DFT results

According to rev-vdW-DF2, the reaction Ru(dmpd)* → Ru(CH3C(CH2)CC(CH2)CH3)* + H* on Ru(10-11) (dmpd: 2,4-dimethylpentadienyl) (remark: this method puts whole depositions too far uphill) has a ΔEr (each adsorbed species calculated separately) of -0.23 eV.

At the r2SCAN+rVV10 level, the reaction MoCp2H2 → C10H11Mo* + H* (by C-H scission; MoCp2H2 = bis(cyclopentadienyl)dihydridomolybdenum) at a full inhibitor layer of butanethiol (bound by BuSH → C4H9S* + ½ H2; 5.9 per nm²), less one molecule per cell, on clean (110) facet of Mo (1.54 nm² cell) (remark: not checked against measurements; the inhibitors move aside, over an unknown barrier) shows a reaction energy with the products still adsorbed, referenced to the separated reactants of 0.29 eV.

At the rev-vdW-DF2 level, CH2C_ads → CHC_ads + H_ads on silicon-terminated NbSi2(10-12) (remark: not checked against measurements) shows a ΔEr (each adsorbed species calculated separately) of -0.15 eV.

At the rev-vdW-DF2//r2SCAN+rVV10 level, the reaction O-H* + O-AlCl2* → (O)2AlCl* + HCl (later ligand exchange; following O-H* + AlCl3 → O-AlCl2* + HCl; the grafted Al is bonded to one O and one OH of the surface) on a-SiO2 surface, OH coverage 4.1 nm⁻² (1.45 nm² cell) (remark: not checked against measurements; one patch of a glass that a learned potential made) shows a reaction energy including product desorption, at the best site found of 1.37 eV.

According to HSE06-D3(BJ)//r2SCAN+rVV10, the reaction SiH2* → SiH* + H* (decomposition of an adsorbed fragment; the group's H moves to a surface Si atom that is two bonds from its site) bridging the two atoms of one dimer (Ge and Ge) on Si(001)-(2×1), bare except at the reaction site (2.36 nm² cell) (remark: not checked against measurements; the path was followed in a higher electronic state) has a reaction energy ΔE of 0.04 eV.

At the optB88-vdW//r2SCAN+rVV10 level, the reaction Si-H* + MoO2Cl2 → Si-Cl* + MoHO2Cl on H-passivated Si(110) with a single H bonded to every outermost Si atom (1.25 nm² cell) (remark: not checked against measurements) shows a reaction energy with the products still adsorbed, referenced to the separated reactants of 0.05 eV, an overall reaction energy, separated reactants to separated products of 0.50 eV and a by-product desorption energy of 0.45 eV.

At the rev-vdW-DF2 level, MoO2(NH2)Br2(ad) → MoO2(NH2)Br(ad) + Br(ad) on β-Mo2N(001) (Mo/N-terminated) (remark: this method puts whole depositions too far uphill) shows a ΔEr (each adsorbed species calculated separately) of -1.36 eV.

At the r2SCAN+rVV10//rev-vdW-DF2 level, SiH3OC(CF3)(CHC(CF3)(O))(ads) → SiH2OC(CF3)(CHC(CF3)(O))(ads) + H(ads) on Ir(111) (remark: not checked against measurements; a pose with a barely broken bond is lower) shows a ΔEr (each adsorbed species calculated separately) of -3.84 eV.

At the optB88-vdW//rev-vdW-DF2 level, the reaction Ti(CH3)* → Ti* + CH3* on Si-terminated C54-TiSi2(111) (remark: this method puts whole depositions too far uphill) shows a ΔEr (each adsorbed species calculated separately) of 0.19 eV.

At the optB88-vdW//rev-vdW-DF2 level, the elementary step Ni(CH3CH(CH3)NCHCNCH(CH3)CH3)_ad → Ni_ad + CH3CH(CH3)NCHCNCH(CH3)CH3_ad on silicon-terminated NiSi2(111) (remark: this method puts whole depositions too far uphill) shows a ΔEr (each adsorbed species calculated separately) of -0.21 eV.

According to r2SCAN+rVV10, the reaction [Cl]* + Ru(EtCp)2 → EtCp* + [Cl]Ru(EtCp) (Ru(EtCp)2 = bis(ethylcyclopentadienyl)ruthenium) at a full inhibitor layer of trichloro(propyl)silane (bound by Si(nPr)Cl3 → SiC3H7Cl2* + Cl*; 1.7 per nm²), less one molecule per cell, on clean TiN(100) surface (1.78 nm² cell) (remark: not checked against measurements) has an overall reaction energy, separated reactants to separated products of 2.98 eV.

According to optB88-vdW//rev-vdW-DF2, the bond scission of adsorbed HCN that gives CN* and H* on cobalt (0001) (remark: not checked against measurements) has a ΔEr (each adsorbed species calculated separately) of 0.03 eV.

According to RPBE//r2SCAN+rVV10, the reaction NMe2* + H* → HNMe2 (ligand's removal by adsorbed hydrogen; following HNMe2 → NMe2* + H*) on bare Rh(111) (0.99 nm² cell) (remark: not checked against measurements; its electronic state is in doubt; r2SCAN+rVV10's magnetism here may be an artefact) has a reaction energy including product desorption of 0.01 eV, a pre-desorption reaction energy (to adsorbed products) of -0.37 eV and a product desorption energy of 0.38 eV.

According to optB88-vdW//r2SCAN+rVV10, the reaction W-[C2H6Si]* + HfCl4 → W-HfCl3* + [C2H6Si]Cl* at a full inhibitor layer of dichlorodimethylsilane (bound by SiMe2Cl2 → SiC2H6* + 2 Cl*; 2.0 per nm²) on bare W(110) (1.48 nm² cell) (remark: not checked against measurements) has a reaction energy with the products still adsorbed, referenced to the separated reactants of 0.86 eV.

At the rev-vdW-DF2//r2SCAN+rVV10 level, the reaction AlMe2(OiPr) → AlMe(OiPr)* + Me* (AlMe2(OiPr) = isopropoxodimethylaluminium) at a full inhibitor layer of acetic acid (bound by AcOH → C2H3O2* + ½ H2; 6.7 per nm²) on bare Cu(111) (1.48 nm² cell) (remark: not checked against measurements; the inhibitors move aside, over an unknown barrier) shows a reaction energy with the products still adsorbed, referenced to the separated reactants of -1.07 eV.

According to rev-vdW-DF2, NH2* dissociation to NH* + H* on the RhAl(110) surface exposing both Al and Rh (remark: not checked against measurements) has a ΔEr (each adsorbed species calculated separately) of -0.23 eV.

According to rev-vdW-DF2//r2SCAN+rVV10, the reaction C2H5O* → C2H4 + O* + H* at a full inhibitor layer of ethanol (bound by EtOH + OH* → C2H5O* + H2O; 3.4 per nm²) on a-WO3 surface (4.1 OH nm⁻²) representing the native oxide of tungsten (1.46 nm² cell) (remark: r2SCAN+rVV10 missed its lab check on layers' densities and losses; may be too low, as electrons probably enter the slab's coarsely sampled conduction band; one patch of a glass that a learned potential made) has a ΔE_rxn to the adsorbed products of 0.69 eV, a reaction energy ΔE, products fully separated of 0.97 eV and a by-product desorption energy of 0.27 eV.

According to RPBE//rev-vdW-DF2, the reaction MoO(OH)* → MoO* + OH* on Mo/Si-terminated tetragonal MoSi2(110) (remark: this method puts whole depositions too far uphill) has a ΔEr (each adsorbed species calculated separately) of 1.20 eV.

At the r2SCAN+rVV10//rev-vdW-DF2 level, the surface reaction Al(C2H5)F2_ads → AlF2_ads + C2H5_ads on RuAl(100), Al termination (remark: this method puts whole depositions too far uphill) shows a ΔEr (each adsorbed species calculated separately) of 1.17 eV.

At the r2SCAN+rVV10//rev-vdW-DF2 level, the reaction Al(CH3)2ClF* + IrF5* → Ir(CH3)F5* + Al(CH3)ClF* on the Al/Ir-terminated IrAl(110) surface (remark: this method puts whole depositions too far uphill) shows a ΔEr (each adsorbed species calculated separately) of 0.57 eV.

According to r2SCAN on r2SCAN+rVV10 geometries, the reaction Sc-O + H2O → Sc-OH + H-O of one molecule with one Sc-O bond in non-crystalline Sc2O3 (at one 2.14 Å bond picked as typical, with the attacked Sc bonded to 6 O, and the leaving O to 4 Sc at angles of 97°, 98° and 118° to the bond) (remark: the same calculation in r2SCAN+rVV10 missed its lab check on reaction energies; a learned potential made the glass; other bonds change too; the search is unsure in glasses with a metal; the attacked bond doesn't fully break) has a reaction energy relative to the gas-phase molecule and the pristine glass (negative = exothermic) of 1.74 eV.

According to RPBE//rev-vdW-DF2, the surface reaction SiCl3I* → SiCl3* + I* on the Si-terminated IrSi(011) surface (axes b < a < c) (remark: not checked against measurements) has a ΔEr (each adsorbed species calculated separately) of -1.48 eV.

At the optB88-vdW//rev-vdW-DF2 level, CHOH* dissociation to COH* + H* on the Ti5Si3(0001) surface exposing both Si and Ti (remark: not checked against measurements; the program warned about an electronic state) shows a ΔEr (each adsorbed species calculated separately) of -0.79 eV.

At the r2SCAN+rVV10//rev-vdW-DF2 level, the surface reaction AlH(CH3CH(CH3)O)(ads) → AlH(ads) + CH3CH(CH3)O(ads) on Al3Ti(110) with Al termination (remark: this method puts whole depositions too far uphill) shows a ΔEr (each adsorbed species calculated separately) of 0.44 eV.

According to rev-vdW-DF2//r2SCAN+rVV10, the reaction O-H* + HfCpCl3 → O-HfCl3* + CpH (HfCpCl3 = trichloro(cyclopentadienyl)hafnium) on amorphous MoO3 slab with a surface OH density of 4.1 per nm², modeling the native oxide on molybdenum (1.46 nm² cell) (remark: not checked against measurements; one patch of a glass that a learned potential made) has a reaction energy with the products still adsorbed, referenced to the separated reactants of -0.43 eV, an overall reaction energy, separated reactants to separated products of -0.10 eV, a reaction energy including product desorption, relative to the separated reactants, with the surface annealed of -0.32 eV and a by-product desorption energy of 0.33 eV.